At the r²SCAN+rVV10 level, SiCl4 on clean Cu(111) (1.14 intact molecules per nm²) (remark: at best metastable, as a reacted form is lower in r2SCAN+rVV10) shows a nearest nonbonded approach of adsorbate Cl to surface Cu of 3.17 angstrom and a largest change in Si–Cl bond distance upon adsorption of 0.005 angstrom.